Task: estimate the HSE06 on r2SCAN geometries result for an In atom (bonded to 6 O at 2.06 to 2.44 Å) (the higher in coupling of 2 such) in In2O3 in the amorphous phase (defect-free, quenched sample 6) (remark: such values missed their lab check, which had only other elements; a learned potential made the glass).
Answer: C_Q (e²qQ/h) of ¹¹⁵In 184 MHz

Q: What does ωB97M-V/SMD//B3LYP-D4 give for the first transition state in the aqueous cleavage of the Si-H bond of SiH2(GeH3)-H (a cluster model of SiGe) by water (helped by NH3) (3 further explicit waters, etchant at 1 mol/L, associative path; at this point: Si-O forms and H transfer)?
A: The Wiberg bond order between the central Si and the leaving H is 0.94, the IAO charge on the central Si atom is 0.49 e, the IAO-derived partial atomic charge on the H being displaced is -0.16 e and the forming-bond Si–O Wiberg index is 0.18.

Q: What does PBEsol on HSE06 geometries give for Re on Ga's site in InGaZnO4 (P2/m) (Ga and Zn ordered in rows, charge +1, spin 3/2, about C1 symmetry)?
A: The summed spin population Σρ(Ga) is 0.07 electrons, the summed spin population Σρ(In) is 0.04 electrons, the summed spin population Σρ(O) is 0.87 electrons, the summed spin population Σρ(Re) is 1.95 electrons and the summed spin population Σρ(Zn) is 0.07 electrons.

Q: What does DD-r2SCAN give for a pair made of substitutional scandium on the hafnium site and substitutional lanthanum on the zirconium site in ordered Hf0.5Zr0.5O2 (Pc) (an ordered alloy, in its lowest form at each charge) (remark: the pair may not be bound; its two charges lie on unlike sites or axes; not checked against measurements)?
A: The (0/2−) CTL above the VBM is 1.58 eV, the linear pressure coefficient of ε(0/-2) − E_VBM is 6 meV/GPa and the shift per unit pressure of the (0/-2) trap depth measured from the conduction band edge, EC − ET is 8 meV/GPa.